## clean RuAl(110) surface, C atom (in CH3; bonded to 3 H, and to 2 Ru of the surface) of reacted SiMe3F (split into C2H6FSi (on Ru) and CH3 (on Ru)), θ = 1.00 nm⁻²
r²SCAN+rVV10 results
remark: other products may be lower
shortest C–H bond length: 1.09 Å
longest C–H bond: 1.19 Å
d_min(C_ads–Ru_surf): 2.22 Å
d_max(C–Ru) to the surface: 2.29 Å
height h above the top non-H atom of the adsorbate-free slab: 1.9 Å